DFT results

At the at 1550 nm, r²SCAN carried to HSE06's gap by Miller's rule level, NaPS₃ (P2₁) (wavelength: 1550) shows a maximum phase-matched d_eff at 1550 nm of 9.75 pm/V, a d_eff²/n³ for phase-matched SHG at 1550 nm of 11.83 pm²/V², a powder SHG coefficient at 1550 nm of 8.00 pm/V and a largest nonlinear optical coefficient d at 1550 nm with all waves polarised in the same direction of 12.09 pm/V.